Computed values

* monoclinic HfO2, Lu replacing Hf complexed with Lu replacing Hf (Lu_Hf–Lu_Hf), spin state with total moment 1 μB for defect charge +1 and 0 μB for defect charge 0: DD-r²SCAN (remark: such values missed their lab check) vertical emission energy for radiative electron capture at charge state +1 4.25 eV
* amorphous indium zinc oxide (In:Zn = 5:1 in atomic ratio) with interstitial oxygen, mean value over the sites: HSE06 + transition-state theory with r²SCAN prefactors (remark: a learned potential made the glass; not checked against measurements; it may sooner change its charge at most sites; a lower hop is often missed) lg of the lowest-barrier migration-hop rate of the surplus oxide ion in s⁻¹, charge -2, at 100 °C 1.4, lg of the lowest-barrier migration-hop rate of the surplus oxide ion in s⁻¹, charge -2, at 250 °C 4.7, lg of the lowest-barrier migration-hop rate of the surplus oxide ion in s⁻¹, charge -2, at 400 °C 6.6
* amorphous In-Ga-Zn oxide (In:Ga:Zn = 2:1:2), H on metal at an O vacancy holding one H (charge +1): LAK on r²SCAN geometries (remark: such values missed their lab check, which had only other elements; a learned potential made the glass; some sites include a lasting rearrangement of the glass) mean abs(C_Q) for ²H over 21 sites 0.064 MHz, ²H quadrupole coupling e²qQ/h (C_Q), smallest magnitude among 21 sites 0.035 MHz, largest ²H NMR quadrupolar coupling magnitude C_Q in a set of 21 sites 0.091 MHz, SD (1σ) of abs(C_Q) for ²H over 21 sites 0.018 MHz, average absolute quadrupolar coupling constant C_Q of H-2, 4 sites bonded to 1 Ga and 1 Zn 0.077 MHz, average absolute quadrupolar coupling constant C_Q of H-2, 3 sites bonded to 1 In and 1 Zn 0.064 MHz
* alpha-quartz GeO2 (P3121), Al on Ge's site next to N on O's site, charge +1, spin 1/2, about C1 symmetry, nucleus: Ge with 4 O at 1.71 to 1.77 Å, 4.21 Å from the atom with the most spin: PBEsol on HSE06 geometries Voronoi spin population of the atom 0.004 electrons
* amorphous In-Ga-Zn oxide (In:Ga:Zn = 1:4:1), In atom (bonded to 6 O; 2.80 Å from the defect) at interstitial H (charge +1; as a hydroxyl; nearest metals Ga at 2.3 Å, Zn at 2.3 Å, Ga at 2.4 Å, Ga at 2.5 Å and In at 2.8 Å): HSE06 on r²SCAN geometries (remark: such values missed their lab check, which had only other elements; a learned potential made the glass; the sign means little, as η is near 1) ¹¹⁵In C_Q 202 MHz
* tetragonal (P42/nmc) ZrO2 with Ba on 3.12% of the cation sites and Mo on 3.12% of the cation sites, stress-free, one quasi-random Zr30BaMoO64 cell: DFT (PBEsol) (remark: the same calculation in r2SCAN+rVV10 missed its lab check) energy above the polar orthorhombic phase (Pca2_1) 2.7 meV per formula unit
* subsurface interstitial H under the Si-terminated hexagonal MoSi2(10-11) surface, the most weakly bound atom of an adsorbed layer of 9.8 H atoms/nm² (7 per cell), with the others left on the surface, most stable site up to 2.15 Å deep: rev-vdW-DF2 frozen-host frequency of the lowest-lying of the three vibrational modes of the hydrogen atom 617 1/cm, middle of the three vibrational frequencies of H (host atoms fixed) 1102 1/cm, highest of the three vibrational frequencies of H (host atoms fixed) 1347 1/cm
* zinc-blende InP (F-43m), Au on In's site, in its lowest form at each charge: DD-r²SCAN (1-/2-) charge transition level above the VBM 0.90 eV, dε(-1/-2)/dP, referenced to the VBM 12 meV/GPa, pressure coefficient of the depth of the (-1/-2) charge transition level below the conduction band edge 76 meV/GPa
* SnS2 (P-3m1), 1T polytype, in tension along [10-10], other stresses relaxed: r²SCAN+rVV10 true axial stress σ_t under 1% tensile strain 1.21 GPa, true axial stress σ_t under 2.5% tensile strain 2.90 GPa, true axial stress σ_t under 5% tensile strain 5.39 GPa, true axial stress σ_t under 7.5% tensile strain 7.45 GPa, true axial stress σ_t under 10% tensile strain 9.04 GPa, true axial stress σ_t under 12.5% tensile strain 10.1 GPa
* gaseous TaCl4(OH), name: tetrachloro(hydroxo)tantalum: binary-encounter-Bethe (BEB) theory on G0W0 levels//ωB97X-D3(BJ) (remark: not checked against measurements) maximum total electron-impact ionization cross section 19.6 Å², electron impact energy at maximum σ_ion 72 eV
* amorphous In-Ga oxide (In:Ga = 2:1), O atom (bonded to 2 In and 1 Ga; 3.78 Å from the defect) at an O vacancy (charge 0; the missing O was bonded to 3 In; nearest metals In at 1.7 Å, In at 2.0 Å, In at 2.2 Å, In at 3.2 Å and In at 3.3 Å): LAK on r²SCAN geometries (remark: such values missed their lab check; a learned potential made the glass) ¹⁷O quadrupolar coupling constant C_Q 4.61 MHz
* alpha-quartz SiO2, Al replacing Si complexed with C replacing Si (Al_Si–C_Si), spin state with total moment 1 μB for defect charge 0 and 0 μB for defect charge -1: HISS (remark: such values missed their lab check) vertical emission energy for radiative electron capture at charge state 0 3.57 eV, optical ionization energy (vertical) for electron detrapping from charge -1 8.23 eV, classical (Franck-Condon) emission energy for radiative hole capture at charge -1 0.74 eV, vertical photoionisation energy for hole release from charge state 0 5.41 eV
* 2H-MoSe2, Pt replacing Mo (Pt_Mo): G0W0 from r²SCAN + r²SCAN+rVV10 relaxation energies (remark: spin-orbit coupling matters here, and is left out; less sure for a partly filled d or f shell; a doubtful quasiparticle; not converged with the cell's size; not checked against measurements) (1+/0) charge transition level above the VBM 0.25 eV
* a Si vacancy near the interface of Si3N4 on Si(111), 3.7 Å into the Si from interface 1, at a site bonded to 4 Si: HISS (remark: one site in one model; the defect moves or rebonds away from this site; the same calculation in HSE06 missed its lab check) effective U for charge state +1 -0.85 eV, effective U for charge state 0 1.66 eV, effective U for charge state -1 0.65 eV
* Ru(0001) + 4.0 I/nm² (adsorbed on the bare surface), reaction 1/2 I2(g) → I(surface), simulation cell with a 0.76 nm² cross-section parallel to the surface: r²SCAN+rVV10 (remark: this method missed its lab check) mean differential reaction energy over the range from zero to this coverage -2.78 eV, average reaction energy from 1.3 per nm² to this coverage -2.80 eV
* Sc atom dissolved interstitially in amorphous Si2N2O, q = +3, midgap Fermi level, mean over the most stable site in each supercell: DD-PBE0 on r²SCAN geometries (remark: not checked against measurements; a learned potential made the glass; the guest binds to a flaw of the glass in some cells) E_sol vs. isolated Sc atom -3.51 eV
* rutile SnO2 (P42/mnm, #136), Co replacing Sn (Co_Sn), uncharged, spin moment 1 μ_B per defect, 1e20 defects per cm³: PBEsol (partly with r²SCAN force constants) + T-matrix and Boltzmann transport (remark: the same calculation in r2SCAN missed its lab check; leaves out scattering by the defect's spin or reorientation; sensitive to a small gap between the defect's levels) mode-averaged phonon-defect scattering rate at ν = 1.5 THz 0.67 ns⁻¹, mode-averaged phonon-defect scattering rate at ν = 2 THz 2.4 ns⁻¹, mode-averaged phonon-defect scattering rate at ν = 3 THz 43 ns⁻¹, mode-averaged phonon-defect scattering rate at ν = 4 THz 46 ns⁻¹, mode-averaged phonon-defect scattering rate at ν = 6 THz 77 ns⁻¹, mode-averaged phonon-defect scattering rate at ν = 8 THz 100 ns⁻¹
* amorphous phase of In-Ga-Zn-O with 3:2:1 cation stoichiometry, In atom (bonded to 5 O; to 6 O without the defect; 3.79 Å from the defect) at an O vacancy holding one H (charge -1; as H on metal; the missing O was bonded to 4 In; nearest metals In at 1.9 Å, In at 2.1 Å, In at 2.4 Å, In at 2.9 Å and Ga at 3.5 Å): LAK on r²SCAN geometries (remark: such values missed their lab check, which had only other elements; a learned potential made the glass; it may ionize in a larger cell; metals trap two of the electrons, and in HSE06 such forms are almost never as stable as charge +1) ¹¹⁵In C_Q 302 MHz
* reaction CH3OH* + F* → CH3O* + HF* on Rh(111) precovered with 9.9 F per nm², 1.01 nm² of surface per periodic cell: RPBE//rev-vdW-DF2 (remark: an adsorbed state may be short-lived) reverse reaction barrier with respect to separately adsorbed products 1.15 eV
* thermal Ir ALD process (precursor: 1-ethylcyclopentadienyl-1,3-cyclohexadieneiridium(I), reactant: H2, substrate: Ir(100)), doses: 10 Pa for 2 s then 100 Pa for 10 s, with 5 s purges, chd: 1,3-cyclohexadiene: a mean-field microkinetic model on rev-vdW-DF2 (worse than guessing on published processes) (remark: this model missed its lab check; the model has no sink for the precursor's carbon, so any that stays limits growth; no growth of Ir; that may be false, as this functional puts deposition too far uphill) net per-cycle Ir growth at 100 °C 0.00 atoms/nm²
* thermal ALD of ZrAl3 on Al-terminated D023-ZrAl3(110) from ZrCl4, then Al(CH3)3, doses: 10 Pa for 2 s then 100 Pa for 10 s, with 5 s purges: a mean-field microkinetic model on optB88-vdW//rev-vdW-DF2 (worse than guessing on published processes) (remark: this model missed its lab check; saturation is unsure, as dense layers rebuild the surface; no growth of ZrAl3, with solid ZrC favoured; that may be false, as this functional puts deposition too far uphill) net per-cycle Al growth at 200 °C 0.00 atoms/nm², net per-cycle Zr growth at 200 °C 0.00 atoms/nm²
* ligand substitution [Ce(H2O)8]³⁺ + C3H6NO2⁻ → [Ce(C3H6NO2)(H2O)6]²⁺ + 2 H2O in water, ligand, in any protonation state: β-alaninate: LC-ωPBE-D3(BJ)/SMD//B3LYP-D4 with no outer waters (remark: the same calculation in ωB97M-V/SMD missed its lab check; the method's mean absolute error on like measurements is 10.4 log units) log K for binding at 25 °C 10.3
* amorphous SiBCN network in which 8% of the atoms are hydrogen (simulation cell Si28B24N54C8H10), reaction Si-N + CH3OH → Si-OCH3 + H-N of one molecule with one Si-N bond, at a typical 1.79 Å bond making Si–N–Si angles of 114° and 132°, target Si bonded to 4 N, leaving N to 3 Si: transition-state theory on r²SCAN+rVV10 (remark: not checked against measurements; the glass is a bond-switching model; other bonds change too; this glass's gap and easiest reactions may be those of defects; may be several orders of magnitude too high; the attacked bond doesn't fully break; no tunnelling or back reaction) log10 of the rate constant in s⁻¹ from the pre-reaction complex at 25 °C -46.7, log10 per-bond rate (s⁻¹, equilibrated with 1 bar of gas, 25 °C) -46.7
* 3C-SiC (F-43m, #216), Co replacing Si (Co_Si), spin state with total moment 1 μB for defect charge 0 and 2 μB for defect charge -1, metastable form of the defect at charge -1: hybrid DFT (HSE06) (remark: such barriers missed their lab check, and real ones can be far lower) Marcus-theory energy barrier to electron capture, initial charge 0 0.20 eV, Marcus hole-capture barrier, q = -1 0.81 eV